Calculated properties

zinc blende GaAs (space group F-43m, No. 216), N interstitial defect, energetically preferred configuration in each charge state
functional: r2SCAN
relaxation volume (charge -1, Fermi level at the valence band top): 11.0 Å³
relaxation volume (charge -1, Fermi level at the conduction band bottom): -6.8 Å³
slope of the formation energy with tensile biaxial strain in the (001) plane (charge -1, Fermi level at the valence band top, minimum over orientations): -114 meV/%
slope of the formation energy with tensile biaxial strain in the (001) plane (charge -1, Fermi level at the valence band top, maximum over orientations): 57 meV/%
slope of the formation energy with tensile strain under uniaxial stress along [110] (charge -1, Fermi level at the valence band top, minimum over orientations): -65 meV/%
slope of the formation energy with tensile strain under uniaxial stress along [110] (charge -1, Fermi level at the valence band top, maximum over orientations): 51 meV/%

additional O atom in a-Ru80P20, one cell, maximum saddle on the easiest long-range path, surrounding Ru at 1.95, 2.00, 2.03, 2.06 Å, zero-point energy excluded
functional: RPBE on rescaled r²SCAN geometries
remark: not checked against measurements; for H in metallic glasses such barriers are mostly above the measured ones; a learned potential made the glass
activation energy of permeation (per atom, from triplet O2 gas): 1.22 eV

diamond (C), Ge–vacancy pair, charge -1, spin 1/2, about C2h symmetry, nucleus: C with 4 C at 1.52 to 1.55 Å, 2.44 Å from the atom with the most spin, mean of 4 alike
functional: HSE06
isotropic ¹³C hyperfine coupling a: 9.09 MHz
axial ¹³C hyperfine coupling b (A∥ = a + 2b): 1.96 MHz
net spin on the atom (in its Voronoi cell): 0.013 electrons
net s spin on the atom (in its PAW sphere): 0.002 electrons
net p spin on the atom (in its PAW sphere): 0.009 electrons

ZrC (space group Fm-3m, No. 225), vacancy-mediated migration of Co, substitutional on the C site, paired with V_C
functional: r2SCAN
remark: not checked against measurements
solute-vacancy binding energy (positive if they attract): 0.18 eV

V2AlC (space group P63/mmc, No. 194), In at the Al position
functional: optB86b-vdW on r²SCAN geometries
remark: not checked against measurements
solution energy (against bulk In and bulk Al): 0.84 eV

amorphous In-Ga oxide (In:Ga = 2:1), In atom (bonded to 6 O at 2.12 to 2.36 Å) (the lower in coupling of 2 such), defect-free, quenched sample 3
functional: r2SCAN
remark: such values missed their lab check, which had only other elements; a learned potential made the glass; the sign means little, as η is near 1
quadrupole coupling C_Q of ¹¹⁵In: -178 MHz
field-gradient asymmetry η: 0.97

perovskite phase of KNbO3, (110) thin film at a biaxial misfit strain of +2%, Cm symmetry, a ≤ b in pseudocubic notation
functional: r²SCAN+rVV10
remark: not checked against measurements; functionals give different space groups; the cell is polar, so this may be a frozen ferroelectric's response; one mode may be slightly unstable
ionic polarization from formal charges: 30.1 μC/cm²

Mo3Si thermal ALD on Mo3Si(110), Si-terminated, Mo((CH3)3CN)2(N(CH3)2)2 dose followed by SiH4 dose, doses: 10 Pa for 2 s then 100 Pa for 10 s, with 5 s purges
functional: a mean-field microkinetic model on rev-vdW-DF2 (worse than guessing on published processes)
remark: this model missed its lab check; growth from the precursor alone may be false; the model has no sink for the precursor's carbon, so any that stays limits growth; saturation is unsure, as dense layers rebuild the surface; unlimited, CVD-like growth from an endless supply of gas, off the film's composition, with solid Si3N4 favoured; the precursor alone deposits more if its residues can form a compound
net Mo growth per cycle (300 °C): 0.74 atoms/nm²
net Si growth per cycle (300 °C): 1.5 atoms/nm²

amorphous SiBCN network in which 8% of the atoms are hydrogen (simulation cell Si28B24N54C8H10), reaction Si-C + CH3OH → Si-OCH3 + H-C of one molecule with one Si-C bond, at one 1.77 Å bond picked for a low product, with the attacked Si bonded to 2 N and 1 C, and the leaving C to 1 B and 2 Si at angles of 110° and 117° to the bond
functional: PBE0-D3(BJ) on r²SCAN+rVV10 geometries
remark: the same calculation in r2SCAN+rVV10 missed its lab check on reaction energies; the glass is a bond-switching model; other bonds change too; this glass's gap and easiest reactions may be those of defects; the molecule splits at another bond first; the attacked bond doesn't fully break
reaction energy (from the free gas and the empty glass, negative if favourable): -3.10 eV

slab of Ge(111) whose top-layer atoms are each capped with one H, etch step (*Ge)SiF3 → *GeF + SiF2(g) (SiF2 leaving), supercell cross-section 1.25 nm²
functional: r²SCAN+rVV10
remark: its k-points omit Γ, so the gap may be too wide
highest occupied level of the slab (before the step, relative to vacuum): -5.08 eV
lowest unoccupied level of the slab (before the step, relative to vacuum): -3.59 eV
highest occupied level of the slab (after the step, with any gaseous product gone, relative to vacuum): -4.99 eV
lowest unoccupied level of the slab (after the step, with any gaseous product gone, relative to vacuum): -3.50 eV

amorphous In-Ga-Zn oxide (In:Ga:Zn = 3:2:1), O atom (bonded to 2 In and 1 Ga; 2.56 Å from the defect) at an O vacancy (charge +2; the missing O was bonded to 1 In, 2 Ga and 1 Zn; nearest metals Zn at 2.4 Å, Ga at 2.5 Å, In at 2.8 Å, Ga at 2.9 Å and Ga at 3.5 Å)
functional: LAK on r²SCAN geometries
remark: such values missed their lab check; a learned potential made the glass
quadrupole coupling C_Q of ¹⁷O: 5.18 MHz

clean α-Al2O3(0001) surface, ordered monolayer of the carboxylic acid C19H38O2 (R-COOH → RCOO* + H*, R = octadecyl, H* on a surface anion), surface density 2.56 molecules per nm², 1 in each cell
functional: BEEF-vdW on rev-vdW-DF2 geometries
remark: this kind of calculation missed its lab check; such changes were mostly too negative
change in work function on coating (the step in the vacuum level, with no band bending): -0.89 eV

heterostructure of monolayer PtS2 on polar monolayer CuBiP2S6, √3×√3-on-1×1 heterostructure, rotation angle θ = 30°, misfit strain in the polar layer, which is polarized away from the PtS2 on its Cu-free side
functional: optB86b-vdW
remark: not checked against measurements; this method probably binds layers somewhat too strongly
interlayer binding energy: 21.34 meV/Å²

Ir(C2H4)Cp adsorbed on Ir(100)
functional: rev-vdW-DF2
remark: this method missed its lab check; an adsorbate's ring lies on the surface, and has nearly left its metal
formation energy (against Ir(s), CH4(g) and H2(g)): 4.85 eV

ferroelectric LiNbO3 (space group R3c, No. 161), Ti interstitial defect
functional: HSE06
remark: a lower state may be missing; less sure for a partly filled d or f shell; the host's gap is unsure; the guest may have taken a host atom's site; this method missed its lab check
transition level below conduction band (+3/+2): 0.82 eV

4H-SiC, Si antisite on the C site paired with Cl at the C position, 4H polytype, charge +2, spin 1/2, on the hexagonal site of C and the quasi-cubic site of C, about Cs symmetry, nucleus: Si with 3 C at 1.84 Å, 1 Cl at 2.54 Å and 3 Si at 2.62 to 2.64 Å, with the most spin
functional: DD-PBE0 on HSE06 geometries
remark: the isotropic part lacks core polarization
isotropic ²⁹Si hyperfine coupling a: -133 MHz
axial ²⁹Si hyperfine coupling b (A∥ = a + 2b): -46.3 MHz